Simulation summary

According to PBE0, a (100)-oriented orthorhombic In<sub>3</sub>P<sub>2</sub>As surface in Imm2 (film thickness 6.3 Å) has an IP of 5.85 eV.
At the PBE level, a (001)-oriented tetragonal Ta<sub>4</sub>N<sub>5</sub> surface in I4/m (film thickness 4.3 Å) (remark: doubtful: it includes the strain energy of another functional's geometry) shows a surface energy γ of 1.36 J/m².